ScTiCo2 (P4/mmm)
functional: r²SCAN
permittivity at 633 nm (ε1): 12
permittivity at 633 nm (ε2): 19

VRh2Pd (P4/mmm)
functional: r²SCAN
permittivity at 633 nm (ε1): -14
permittivity at 633 nm (ε2): 44

Ni7GaAs2 (I4/mmm)
functional: r²SCAN
permittivity at 633 nm (ε1): -9.1
permittivity at 633 nm (ε2): 19

ZrCo2Ge2 (I4/mmm)
functional: r²SCAN
permittivity at 633 nm (ε1): 5.0
permittivity at 633 nm (ε2): 14

HfBe (Cmcm)
functional: r²SCAN
permittivity at 633 nm (ε1): -4.4
permittivity at 633 nm (ε2): 14

Sc3Zr3RhTe2 (P-62m)
functional: r²SCAN
permittivity at 633 nm (ε1): -0.14
permittivity at 633 nm (ε2): 15

Nb3GaN (Cmcm)
functional: r²SCAN
permittivity at 633 nm (ε1): 2.5
permittivity at 633 nm (ε2): 26

AuTi2S4 (Fd-3m)
functional: r²SCAN
permittivity at 633 nm (ε1): 7.2
permittivity at 633 nm (ε2): 11